Formula  System  Functional  Remark  Result
Ge–Ge bond oxidation in Ge(OH)₃-GeH₃ (a germanium cluster model) by H₂O₂ in aqueous solution  3 further explicit waters, etchant at 1 mol/L, an alternative to the lowest path found, multistep oxidation  LC-ωPBE-D3(BJ)/SMD//B3LYP-D4  this method missed its lab check; ωB97M-V's barriers for Ge and SiGe are far above those from measured etch rates  ΔG‡ at 25 °C (maximum rise in G from the reactants or any prior minimum) 175.2 kJ/mol
Si-O cleavage by aqueous HF/H₃PO₄ in a Si(OSiH₃)(OH)₂-OSiH₃ cluster representing SiO₂  3 further explicit waters, etchant at 1 mol/L, its parts already together, associative path  LC-ωPBE-D3(BJ)/SMD//B3LYP-D4  this method missed its lab check  ΔG‡ at 25 °C (maximum rise in G from the reactants or any prior minimum) 63.0 kJ/mol; log10 of the reaction rate per bond in 1/s from the Eyring equation at 25 °C with the preassociated etchant complex at 1 M 1.8
OH⁻ attack on a Ga(OH)₂(H₂O)-SbH₂ cluster representing GaSb with Ga–Sb bond rupture in aqueous medium  3 further explicit waters, etchant at 1 mol/L, hydrolysis  r2SCAN-D4/SMD//B3LYP-D4  this method missed its lab check; the metal has fewer neighbors than in many solids, so may react far more easily than its film; the metal may hold too few waters; ωB97M-V's barriers on metals are below measured ones  ΔG‡ at 25 °C (maximum rise in G from the reactants or any prior minimum) 75.3 kJ/mol; log10 of the pseudo-first-order Eyring rate constant per bond in s⁻¹ at 25 °C and 1 mol/L etchant -0.4
Ge-H cleavage by H2O(l) in Ge(OH)₃-H  3 further explicit waters, in pure water, associative path  PBE0-D3(BJ)/SMD//B3LYP-D4  this method missed its lab check; ωB97M-V's barriers for Ge and SiGe are far above those from measured etch rates  ΔG‡ at 25 °C (maximum rise in G from the reactants or any prior minimum) 133.6 kJ/mol; per-bond log10 TST rate (rate in s⁻¹) in water alone at T = 25 °C -10.6
aqueous cleavage of the Si-O bond of Si(OSi(OH)3)(OH)2-OSi(OH)3 (a cluster model of SiO2) by HF  3 further explicit waters, etchant at 1 mol/L, associative path  r2SCAN-D4/SMD//B3LYP-D4  this method missed its lab check  ΔG‡ at 25 °C (maximum rise in G from the reactants or any prior minimum) 45.7 kJ/mol; log10 of the pseudo-first-order Eyring rate constant per bond in s⁻¹ at 25 °C and 1 mol/L etchant 4.8
Si–N bond cleavage in the silicon nitride cluster model SiF₃-N(SiH₃)₂ by HF with H₃PO₄ in aqueous solution  3 further explicit waters, etchant at 1 mol/L, its parts already together, associative path  r2SCAN-D4/SMD//B3LYP-D4  this method missed its lab check; ωB97M-V's Si-N barriers are far below those from measured etch rates  free energy of activation ΔG_act (25 °C, max. rise from reactants or any prior minimum, even off-path) 46.8 kJ/mol; log10 of the reaction rate per bond in 1/s from the Eyring equation at 25 °C with the preassociated etchant complex at 1 M 4.6
GeH(OH)₂–SiH₃ + H2O (aqueous Ge–Si cleavage, SiGe cluster model)  3 further explicit waters, in pure water, direct path with no adduct  ωB97M-V/C-PCM//B3LYP-D4  this method missed its lab check; ωB97M-V's barriers for Ge and SiGe are far above those from measured etch rates  ΔG‡ at 25 °C (maximum rise in G from the reactants or any prior minimum) 172.5 kJ/mol; per-bond log10 TST rate (rate in s⁻¹) in water alone at T = 25 °C -17.4
aqueous-phase silicon–oxygen bond scission by F⁻ in silicon oxynitride modeled as the Si(NH₂)(OH)₂-OSiH₃ cluster  3 further explicit waters, etchant at 1 mol/L, associative path  r2SCAN-D4/SMD//B3LYP-D4  this method missed its lab check  ΔG‡ at 25 °C (maximum rise in G from the reactants or any prior minimum) 49.9 kJ/mol; log10 of the pseudo-first-order Eyring rate constant per bond in s⁻¹ at 25 °C and 1 mol/L etchant 4.0
Si(OH)₃-OGe(OH)₃ + F⁻(aq) (Si–O cleavage, SiGe oxide cluster model)  3 further explicit waters, etchant at 1 mol/L, associative path  LC-ωPBE-D3(BJ)/SMD//B3LYP-D4  this method missed its lab check  ΔG‡ at 25 °C (maximum rise in G from the reactants or any prior minimum) 62.7 kJ/mol; log10 of the pseudo-first-order Eyring rate constant per bond in s⁻¹ at 25 °C and 1 mol/L etchant 1.8
the aqueous cleavage of the In-O bond of [In(OH)3-OSi(OH)3]⁻ (a cluster model of a silicate of In) by F⁻  3 further explicit waters, etchant at 1 mol/L, a path on which the metal first binds the new group  r2SCAN-D4/SMD//B3LYP-D4  this method missed its lab check; continuum solvation is poor at so high a charge; the metal has fewer neighbors than in many solids, so may react far more easily than its film; the metal may hold too few waters; ωB97M-V's barriers on metals are below measured ones; forms with a further bridge, which can be much lower, were left out  ΔG‡ at 25 °C (maximum rise in G from the reactants or any prior minimum) 26.6 kJ/mol; log10 of the pseudo-first-order Eyring rate constant per bond in s⁻¹ at 25 °C and 1 mol/L etchant 8.1
reaction of the F⁻ anion with the silicon nitride model compound Si(OH)F₂-NHSiH₃ to break the Si–N bond under aqueous conditions  3 further explicit waters, etchant at 1 mol/L, an alternative to the lowest path found, associative path  LC-ωPBE-D3(BJ)/SMD//B3LYP-D4  this method missed its lab check; ωB97M-V's Si-N barriers are far below those from measured etch rates  ΔG‡ at 25 °C (maximum rise in G from the reactants or any prior minimum) 63.0 kJ/mol
scission of the Si-N bond of Si(OH)₃-NHSiH₃ (a Si3N4 model cluster) by OH⁻ in aqueous solution  3 further explicit waters, etchant at 1 mol/L, associative path  ωB97M-V/SMD//B3LYP-D4  this method missed its lab check; ωB97M-V's Si-N barriers are far below those from measured etch rates  ΔG‡ at 25 °C (maximum rise in G from the reactants or any prior minimum) 56.9 kJ/mol; log10 of the pseudo-first-order Eyring rate constant per bond in s⁻¹ at 25 °C and 1 mol/L etchant 2.8; log k_2 (Eyring, per bond, k_2 in M⁻¹ s⁻¹, 25 °C, infinite dilution) 4.7